[PBE] Sc2GaAlN4 (space group R3m), at 6 GPa: mean atomic volume = 10.1 Å3/atom
[MACE-MPA-0 (machine-learned potential)] Ba2BiTaS6 (space group Fm-3m) (remark: without LO-TO splitting): highest Γ-point phonon frequency = 400 1/cm
[PBE+D3] ordered HgSe0.25Te0.75 (space group I-42m) (remark: doubtful: it includes the strain energy of another functional's geometry): ΔE_f = -0.11 eV per atom
[optB88-vdW] ScAlO3 (space group R32), +2.4% axial strain in the [0001] direction (remark: doubtful): directional harmonic mean hole mass ⟨1/m_h*⟩⁻¹ = 1.320 m_0
[MACE-MPA-0 (machine-learned potential)] 4H-Ge (space group P63/mmc), (10-10) plane strained biaxially by +2.25%, remaining dimensions unchanged (remark: without LO-TO splitting): highest Γ-point phonon frequency = 260 1/cm; vs lab value: unstrained Ge (diamond, Fd-3m): highest zone-centre phonon 300.7 cm⁻¹ (single crystal, 298 K, Raman scattering)
[PET-OMat-S (machine-learned potential)] GaY2BN4 (space group Cm): mean atomic volume = 16.3 Å3/atom
[PET-OMat-S (machine-learned potential)] SnWO5 (space group I4mm), P = 1.5 GPa: mean atomic volume = 19.0 Å3/atom
[PET-OMAD-S (machine-learned potential)] TaWC (space group P3m1): K_0 = 276 GPa
[PBE] VFeNiSi (space group I-4m2), at 12 GPa: mean atomic volume = 10.9 Å3/atom
[PBEsol] Ta2Mo2Co11Ni (space group Amm2), biaxial ε_∥ = -1.5%, (001) plane: electronic density of states near the Fermi level (within about 0.4 eV) = 0.889 states/eV per atom, spin polarization P close to the Fermi level = -5.51 %, largest atomic spin magnetic moment = 0.267 μB, mean in-plane normal stress in the tension-positive convention = -8.123 GPa
[PBE] Pt2PdNiSi4 (space group Pm), P = 15 GPa: a = 5.373 Å, unit-cell edge length b = 3.457 Å, unit-cell parameter c = 5.808 Å, ρ = 10.28 g/cm³, mean nearest-neighbour (NN) spacing = 2.350 Å, shortest Pt nearest-neighbour distance = 2.339 Å
[SevenNet-l3i5 (machine-learned potential)] Ca2FeSbO6 (space group P21/m), at 4.5 GPa (remark: not the ground state): mean atomic volume = 11.8 Å3/atom
[PBE] Ba3Mg2Zr3Sb10 (space group Amm2): a = 6.539 Å, unit-cell edge length b = 16.63 Å, unit-cell parameter c = 9.424 Å, ρ = 6.327 g/cm³, mean nearest-neighbour (NN) spacing = 3.012 Å
[PBEsol] InAlAsSb (space group Pmm2), biaxial ε_∥ = -0.5%, (001) plane: ΔE vs. the undeformed cell = 0.326 meV/atom, mean in-plane normal stress in the tension-positive convention = -0.384 GPa
[PBE0] ordered Ga0.5Al0.5N (space group P3m1): calculated E_g = 4.94 eV
[PBEsol] AgCuGa (space group I4mm): ΔE_f = -0.03 eV per atom
[PBE] BaSrZr2O6 (space group P4/mmm), at 2 GPa: mean atomic volume = 14.7 Å3/atom
[PBEsol] Co2PBr (space group P-6m2), -1.5% biaxial strain in the (0001) plane, other dimensions held: lowest zone-centre optic mode frequency (negative when imaginary) = 57.96 1/cm
[PET-OMat-S (machine-learned potential)] NiAs-type TiAs (space group P63/mmc): ΔE_f = -0.90 eV per atom
[PBEsol] CdInAlO4 (space group R3m), -0.5% axial strain in the [0001] direction: a = 3.323 Å, unit-cell parameter c = 26.80 Å, ρ = 6.185 g/cm³, mean nearest-neighbour (NN) spacing = 1.992 Å, shortest In nearest-neighbour distance = 2.171 Å, longest In–X distance (X = first-shell neighbor) = 2.207 Å
[PBEsol+D3(BJ)-ATM] In2GaAlS6 (space group P-6m2) (remark: without LO-TO splitting): highest Γ-point phonon frequency = 460 1/cm
[PBEsol] Pb2CoZnS4 (space group P4/mmm): mean atomic volume = 24.0 Å3/atom
[PBEsol] HfCO4 (space group Pmmm), at 5 GPa (remark: doubtful): electronic density of states near the Fermi level (within about 0.4 eV) = 0.234 states/eV per atom
[PBE] CsPbI2Br (space group Pmmm), started as Pmmm: calculated E_g = 2.14 eV